{"formula": "SnMo2Se5", "sg": "P-1, No. 2", "xc": "r2SCAN+rVV10", "calculated band gap [eV]": 0.8}
{"formula": "AgTiVO5", "sg": "I4/mmm, No. 139", "xc": "r2SCAN", "calculated band gap [eV]": 1.9}